Calculations on a (111) slab of Se2Yb (P4/nmm, no. 129) (terminated by Yb over Se) with r2SCAN meta-GGA yield a sphere-integrated magnetic moment of the topmost ytterbium atoms of 0.51 μB.